{"compound": "Be2Ge2SbP3", "space_group": "C2", "method": "the study of doping limits (r²SCAN, against HSE06's band edges)", "E_CBM − E_pin for n-type doping [eV]": 0.22, "p-type pinning energy relative to the VBM [eV]": -0.35}
{"compound": "monoclinic hafnium oxide", "space_group": "P21/c", "method": "HSE06", "static εr": 17, "expt.": "static permittivity = 17 (monoclinic)"}
{"compound": "1H-AlCaSi", "system": "NSP calculation", "method": "r2SCAN", "mean atomic volume [A^3/atom]": 22}
{"compound": "HfZrRu2", "space_group": "Fm-3m", "method": "r2SCAN", "theoretical density [g/cm³]": 11.49, "energy relative to competing phases [meV/atom]": 2, "cohesive energy (E_coh) [eV per atom]": 6.97, "total DOS at the Fermi energy [per eV per atom]": 0.19}
{"compound": "monoclinic barium chromium oxide (Ba2CrO5)", "space_group": "C2/m", "system": "point defect P_Cr", "method": "the study of a defect (r²SCAN, against HSE06's band edges, with one trapped carrier's self-interaction removed)", "defect formation energy at mid-gap under the most favorable growth conditions [eV]": 1.01}
{"compound": "orthorhombic magnesium beryllium selenide (MgBe2Se3)", "space_group": "Cmc21", "system": "(100) facet", "method": "the study of adsorption in HSE06+D4 (starting from r²SCAN+rVV10's structures)", "O adsorption energy (HSE06+D4) [eV]": 1.02, "S adsorption energy (HSE06+D4) [eV]": 0.59, "HSE06+D4 adsorption energy difference (O minus S) [eV]": 0.428}
{"compound": "monoclinic MoY8Si7O28", "space_group": "Cm", "method": "r²SCAN0", "remark": "the magnetic order is undecided", "highest magnetic moment on any atom [μ_B]": 0.94, "magnetization [T]": 0.04}
{"compound": "tetragonal Pr2CuGa7 intermetallic", "space_group": "P4mm", "method": "r2SCAN", "theoretical density [g/cm³]": 7.18, "energy relative to competing phases [meV/atom]": 7, "total DOS at the Fermi energy [per eV per atom]": 0.23}
{"compound": "monoclinic tantalum sulfide (TaS5)", "space_group": "P21/m", "system": "(001) facet", "method": "r²SCAN+rVV10", "surface energy γ [J m⁻²]": 0.1}
{"compound": "Mn24BrF47", "space_group": "P1", "method": "r²SCAN+U", "theoretical density [g/cm³]": 4.02, "energy relative to competing phases [meV/atom]": 13}
{"compound": "Cu2MgGeTe4", "space_group": "I-42m", "method": "the study of doping limits (r²SCAN+rVV10, against HSE06's band edges)", "E_CBM − E_pin for n-type doping [eV]": 0.48, "p-type pinning energy relative to the VBM [eV]": -0.07, "larger of the n-type and p-type doping limits [eV]": 0.48}
{"compound": "trigonal Ga7Fe8AgTe8O48", "space_group": "P312", "method": "HSE06", "enthalpy of formation [eV per atom]": -1.3}
{"compound": "Zr3TiMo8O32", "space_group": "C2", "system": "gap: own, wavelength: 589, thickness: 500", "method": "r²SCAN with independent particles and r²SCANh's gap, at 589 nm", "sub-direct-gap refractive index n(589 nm)": 2.33, "birefringence at 589 nm (if below the direct band gap)": 0.212}
{"compound": "monoclinic zirconium titanium nitride (Zr2TiN2)", "space_group": "C2/m", "method": "r2SCAN", "mean atomic volume [A^3/atom]": 14}
{"compound": "cubic lanthanum zinc telluride (La4ZnTe3)", "space_group": "Pm-3m", "system": "(100) facet, slab: large", "method": "the study of adsorption in BEEF-vdW (on RPBE's structures)", "BEEF-vdW ensemble spread of the H* binding energy [eV]": 0.09, "BEEF-vdW ensemble spread of the S* binding energy [eV]": 0.20, "BEEF-vdW ensemble standard deviation of E_ads(H) − E_ads(S) [eV]": 0.15}
{"compound": "orthorhombic titanium gallium nitride (Ti3GaN)", "space_group": "Cmcm", "system": "(130) facet", "method": "r2SCAN", "remark": "on (130), next to Ti", "Ea(H2O* dissociation, r2SCAN) [eV]": 0.35, "E_ads(dissociated H2O, adjacent fragments, r2SCAN) [eV]": -2.56, "transition-state (TS) energy for H2O splitting at the r2SCAN level [eV]": -0.595}
{"compound": "10H-SiC", "space_group": "P3m1", "method": "r²SCAN+rVV10", "enthalpy of formation [eV per atom]": -0.3, "expt.": "SiC (phase not stated): formation enthalpy = -66.2 kJ/mol (298 K)"}
{"compound": "LaNiSn", "space_group": "Pnma", "method": "PBEsol", "mean atomic volume [A^3/atom]": 22}
{"compound": "tetragonal gallium bismuth phosphide (Ga2BiP)", "space_group": "P-4m2", "method": "r²SCAN+rVV10", "magnetization M [μ_B/atom]": 0.0}
{"compound": "orthorhombic Pb2Te3O8", "space_group": "Cmcm", "method": "r2SCAN", "G [GPa]": 24, "elastic modulus (E) [GPa]": 60}
{"compound": "Bi2TeS2", "space_group": "R3m", "method": "r²SCAN+D4", "mean atomic volume [A^3/atom]": 29}
{"compound": "trigonal SrSi4O9", "space_group": "P321", "method": "r2SCAN", "calculated Eg [eV]": 5.5}
{"compound": "ZnMnSn2O6", "space_group": "R3", "method": "HSE06", "calculated Eg [eV]": 2.2}
{"compound": "rhombohedral neodymium gallium telluride (Nd2Ga2Te)", "space_group": "R-3m", "system": "(0001) facet", "method": "r2SCAN", "work function Φ [eV]": 4.7}